Calculated properties

crystal; space group; case; method; remark; result
indium phosphide; F4̄3m, #216; ordered substitutional alloy with C occupying 1/8 of the In sites, In₇CP₈ (R3m), uncharged cell, stretched in the [111] direction with all other strains free to relax; DFT-r2SCAN; the cell distorts with no load, and only one orientation of that was followed; "true tensile stress (at 15% tensile strain) 9.88 GPa; true tensile stress (at 16.7% tensile strain) 10.0 GPa; true tensile stress (at 17.5% tensile strain) 9.98 GPa; true tensile stress (at 18.1% tensile strain) 9.95 GPa"
alpha-alumina; -; substitutional Rh impurity at the Al site (Rh_Al), charge -1, spin 1/2, about C1 symmetry, nucleus: O with 3 Al at 1.82 to 1.99 Å and 1 Rh at 2.07 Å, 2.07 Å from the atom with the most spin; DFT-HSE06; -; "isotropic ¹⁷O hyperfine coupling a -14.5 MHz; axial ¹⁷O hyperfine coupling b (A∥ = a + 2b) -2.54 MHz; quadrupole coupling eQVzz/h of ¹⁷O 2.75 MHz; field-gradient asymmetry η 0.64; net spin on the atom (in its Voronoi cell) 0.010 electrons; net s spin on the atom (in its PAW sphere) 0.002 electrons"
interstitial C near the interface of SiO2 on the polar faces of 4H-SiC (model 3); -; 0.9 Å into the amorphous SiO2 from interface 1, the Si face, (0001), of 4H-SiC against SiO2, bonded to 1 C + 1 H at charge +2, bonded to 1 C + 1 H + 1 Si at charge -2; DFT-HSE06; "one site in one model; one charge is only metastable; the defect moves or rebonds away from this site; this method missed its lab check"; "transition level above valence band of 4H-SiC (0/-1) 3.47 eV; transition level below conduction band of 4H-SiC (0/-1) -0.33 eV; transition level above valence band of amorphous SiO2 (0/-1) 6.02 eV; transition level below conduction band of amorphous SiO2 (0/-1) 1.46 eV; transition level above valence band of 4H-SiC (-1/-2) 3.81 eV; transition level below conduction band of 4H-SiC (-1/-2) -0.68 eV"
defect complex of an O vacancy and 2 N substituted for 2 adjoining O in the vicinity of the a-SiO₂–a-InGaZnO₄ interface (structural model 2); -; 1.3 Å into the a-InGaZnO₄ from interface 2; DFT-HSE06; "one site in one model; the defect moves or rebonds away from this site"; largest Hirshfeld spin of one atom, on N (charge state +3) 0.54 μB
gallium dangling bond back-bonded to three As atoms with an H atom added, near the interface of Al₂O₃ on In₀.₅Ga₀.₅As(110); -; In₀.₅Ga₀.₅As side, 1.1 Å from interface 1, i.e. the upper (110) face of In₀.₅Ga₀.₅As meeting Al₂O₃; HISS; "one site in one model; a lower structure may be missing; not checked against measurements"; passivation reaction energy (negative if exothermic) exchanging atoms with H2 molecules (Fermi level at mid-gap of In0.5Ga0.5As) -0.03 eV
HfZrO4; Pc; Sr on Hf's site next to a vacancy of O, polar orthorhombic phase, Hf and Zr in alternate (001) planes, charge -1, spin 1/2, on the O site with 2 Hf and 1 Zr at a mean 2.11 Å, about C1 symmetry, nucleus: Hf with 6 O at 2.03 to 2.22 Å, 3.59 Å from the atom with the most spin; DD-PBE0 on HSE06 geometries; -; net spin on the atom (in its Voronoi cell) 0.158 electrons
individual In atom on the (110) surface of Cu; -; -; r2SCAN+rVV10; this method missed its lab check on metal adatoms; adsorption energy from the free atom (negative if bound) -3.350 eV
hydroxylated α-quartz SiO₂(0001) (9.7 geminal silanols/nm²); -; ordered monolayer of the aminosilane C15H36N2Si (O-H* + R-SiMe2(NMe2) → O-SiMe2R* + HNMe2, R = 11-aminoundecyl), grafting density 2.44 molecules/nm², 2 per simulation cell; BEEF-vdW on rev-vdW-DF2 geometries; "this kind of calculation missed its lab check; such changes were mostly too negative"; change in work function on coating (the step in the vacuum level, with no band bending) -0.61 eV
amorphous HfO2 with 6.7 F per nm²; -; "Cl atom (in Cl5Si2; bonded to Si; one of 4 alike) of reacted Si2Cl6 (split into Cl5FSi2 (with F from the slab, on Hf) and Cl (on Hf)), coverage 0.84 per nm²"; HSE06 ΔSCF on r2SCAN+rVV10 geometries; "not checked against measurements; one small patch, and a learned potential made the glass; the surface is metastable, as it has a lower form; other products may be lower"; core-level Cl 2p3/2 binding-energy shift (relative to Cl bonded to Si in gaseous Si2Cl6) -0.27 eV
amorphous indium-gallium oxide (1:1 In:Ga); -; "O atom (bonded to 1 In and 2 Ga; 3.66 Å from the defect) at an O vacancy with one H 2.4 Å away (charge -1; as H on metal; the missing O was bonded to 1 In and 2 Ga; the metals nearest to the vacant site are Ga at 1.3 Å, In at 1.9 Å, Ga at 2.2 Å, Ga at 3.6 Å and In at 3.6 Å)"; HSE06 on r2SCAN geometries; "such values missed their lab check; a learned potential made the glass; metals trap two of the electrons, and in HSE06 such forms are almost never as stable as charge +1"; quadrupole coupling C_Q of ¹⁷O 4.66 MHz
single Sc impurity atom in amorphous BN with sp² bonding; -; mean over the most stable site of each cell; HSE06 on r2SCAN geometries; "not checked against measurements; the glass is a bond-switching model; charge or spin leaves the guest in some cells; the guest binds to a flaw of the glass in some cells; this method may prefer other sites"; transition level above valence band (+3/+2) 0.00 eV
the reaction Ni(dmap)2* → Ni(CH3N(CH3)CH2C(CH3)O)(dmap)* + H* on Ni/Si-terminated NiSi(111) precovered with 7.8 Ni per nm²; -; 1.54 nm² cell, dmap: 1-dimethylamino-2-propoxide; rev-vdW-DF2; "this method missed its lab check on clean surfaces' barriers; the barrier may be too high, as the path starts above the reactants' lowest state"; "activation barrier from the adsorbed reactant 1.22 eV; energy of the transition state relative to the gas-phase reactant -2.04 eV"